Calculated properties

Sn4PdIr3Sr2 in P-4m2 by r²SCAN -> imaginary part of the dielectric constant due to interband transitions at 0.5 eV 86, imaginary part of the dielectric constant due to interband transitions at 0.75 eV 56, imaginary part of the dielectric constant due to interband transitions at 1 eV 37, imaginary part of the dielectric constant due to interband transitions at 1.25 eV 28, imaginary part of the dielectric constant due to interband transitions at 1.5 eV 19, imaginary part of the dielectric constant due to interband transitions at 2 eV 11
Ga3Pt4IrLa2 in P-4m2 by r²SCAN -> imaginary part of the dielectric constant due to interband transitions at 0.5 eV 71, imaginary part of the dielectric constant due to interband transitions at 0.75 eV 45, imaginary part of the dielectric constant due to interband transitions at 1 eV 38, imaginary part of the dielectric constant due to interband transitions at 1.25 eV 32, imaginary part of the dielectric constant due to interband transitions at 1.5 eV 27, imaginary part of the dielectric constant due to interband transitions at 2 eV 17